DFT results

According to DFT-HSE06, molybdenum substituting for germanium in rutile germania (P42/mnm) (charge +1, spin 1/2, about D2h symmetry, nucleus: O with 2 Ge at 1.91 to 1.92 Å and 1 Mo at 1.92 Å, 1.92 Å from the atom with the most spin, mean of 2 alike) has a ¹⁷O HFC principal value A_ii (lowest in magnitude) of 0.78 MHz, a ¹⁷O A-tensor eigenvalue of intermediate magnitude of 2.04 MHz, a largest-magnitude principal value of the ¹⁷O hyperfine tensor of 5.32 MHz and a core spin-polarisation contribution to A_iso(¹⁷O) of -2.09 MHz.